{"compound": "NaCl (sodium chloride)", "space_group": "Fm-3m, cubic", "system": "under [111] uniaxial tensile stress", "method": "RPBE", "remark": "not checked against measurements; in r2SCAN an instability sets in before the peak", "critical engineering strain ε_c at peak tensile stress [%]": 47.5}
{"compound": "WSi2 (tungsten disilicide)", "space_group": "I4/mmm, tetragonal", "system": "C11b crystal, stretched in the [111] direction, cell otherwise free to relax", "method": "GGA-PBEsol", "remark": "not checked against measurements; in r2SCAN an instability sets in before the peak", "critical engineering strain ε_c at peak tensile stress [%]": 17.5}